Simulation summary

Zn2SeTe (R3m), (11-20) surface, 6.3 Å film / DFT (PBE) / ionization potential 5.45 eV
Bi2Sb2Se3Te3, sheet / DFT (r2SCAN) / ionization potential 5.48 eV
BP, (110)-oriented film, thickness ~11 Å, As replacing the outermost P atoms / PBE0@PBE / ionization potential 6.00 eV
(100)-oriented anatase HfO₂ surface, 6.0 Å thick layer / DFT (r2SCAN) / ionization potential 6.71 eV